DFT results

With RPBE on r²SCAN geometries, we obtain for an added Sb atom in a-TaN (relaxed from the largest voids, mean over sites) (remark: the same calculation in r2SCAN missed its lab check; a learned potential made the glass; single hops understate the barrier to diffusion) a barrier of the easiest single hop of 3.02 eV and a solution energy at the easiest hop's saddle (against bulk Sb) of 4.99 eV.
Calculations on HfO2 (hafnium oxide) (P21/c, #14) (baddeleyite structure, axes a < b < c, β = 100°, in tension along [010], other stresses relaxed) with r2SCAN (remark: not checked against measurements) yield an engineering tensile strain at the peak stress of 10.9 %.
Calculations on a substrate-free layer, 1.79 nm thick, parallel to the (110) plane of W (Im-3m, #229) (8 atomic layers, 300 K, current along [001]) with r2SCAN (remark: not checked against measurements) yield a ballistic conductance per width of 24.7 G₀/nm, a ballistic conductance per cross-sectional area of 1.07 ×10¹⁵ S/m², a ratio to the bulk's ballistic conductance per area of 1.22 and a ratio to the bulk's conductivity (at the same constant relaxation time) of 1.05.
With r²SCAN+rVV10, we obtain for B on Se's site in GeAsSe (Pnna) a local moment on the B atom (charge -2, in its PAW sphere) of 0.29 μB.